Computed values

Q: What does r²SCAN ΔSCF give for a Ga atom (neighbours O at 1.84, 1.86, 1.86 and 1.88 Å; nearest metal In at 3.01 Å) in amorphous InGaZnO4 (cooled at 270 K/ps) (defect-free, quenched sample 1) (remark: not checked against measurements; a learned potential made the glass)?
A: The core-level Ga 2p binding-energy shift (relative to its element's mean in the defect-free film) is -0.05 eV.